First-principles data

formula; symmetry; system; method; result
epsilon-InSe; P-6m2; -; PET-OMAD-S+D3(BJ) (machine-learned potential); lowest optical phonon at the zone centre (negative if imaginary) 23.72 cm⁻¹
Mg2SSe; P4/mmm; +1.5% uniaxial strain along [110]; PBEsol; mean transverse strain -0.308 %